DFT results

* Ti3Ge (#63): r2SCAN meta-GGA DOS within ~0.2 eV of EF 0.743 states/eV per atom
* epsilon-Ni3N: DFT (PBEsol) DOS within ~0.2 eV of EF 0.594 states/eV per atom
* HgSnSbBi (#160): DFT (PBEsol) DOS within ~0.2 eV of EF 0.295 states/eV per atom, average band velocity magnitude at EF 5.451 10⁵ m/s, Hill-averaged shear modulus GH 8.69 GPa, Young's modulus (Voigt–Reuss–Hill average) 24.31 GPa, elastic modulus C11 53.57 GPa, elastic modulus C12 38.54 GPa
* Y3PdAg2 (#123), in the Sc3PdAg2 lattice: DFT-LDA DOS within ~0.2 eV of EF 0.757 states/eV per atom
* HfRu2In (#225): HSE06 hybrid DFT DOS within ~0.2 eV of EF 0.618 states/eV per atom, average band velocity magnitude at EF 4.362 10⁵ m/s
* CoCu2Pd2 (#156), under 16 GPa: HISS DOS within ~0.2 eV of EF 0.230 states/eV per atom, spin polarization near the Fermi level -24.37 %, largest local spin magnetic moment μ_spin 2.145 μ_B
* HfTaNb2Ge2 (#107): HSE06 hybrid DFT DOS within ~0.2 eV of EF 0.300 states/eV per atom, Hill-averaged shear modulus GH 65.74 GPa, Young's modulus (Voigt–Reuss–Hill average) 175.7 GPa, elastic modulus C11 221.2 GPa, elastic modulus C12 179.0 GPa, elastic modulus C13 114.2 GPa
* Mg4CuAg2 (#166): rev-vdW-DF2 DOS within ~0.2 eV of EF 0.325 states/eV per atom
* ordered Ba0.5Sr0.5Ag2 (#71): DFT-LDA DOS within ~0.2 eV of EF 0.378 states/eV per atom
* Y2Mn2Ga (Cmmm): HSEsol DOS within ~0.2 eV of EF 0.528 states/eV per atom
* IrPt4 (#87): r2SCAN+SOC DOS within ~0.2 eV of EF 1.455 states/eV per atom
* MgPd5Al4 (#123): r2SCAN+rVV10 DOS within ~0.2 eV of EF 0.319 states/eV per atom
* Zr2MoAu (#123): DFT (PBEsol) DOS within ~0.2 eV of EF 0.788 states/eV per atom, average band velocity magnitude at EF 3.974 10⁵ m/s, Hill-averaged shear modulus GH 40.19 GPa, Young's modulus (Voigt–Reuss–Hill average) 111.0 GPa, elastic modulus C11 231.6 GPa, elastic modulus C12 131.4 GPa
* CaPdCuGa (R3m): DFT-LDA DOS within ~0.2 eV of EF 0.451 states/eV per atom, average band velocity magnitude at EF 7.449 10⁵ m/s
* AuCu5 (#189): HSE06 hybrid DFT DOS within ~0.2 eV of EF 0.248 states/eV per atom
* LaC (#217): DFT-LDA DOS within ~0.2 eV of EF 1.116 states/eV per atom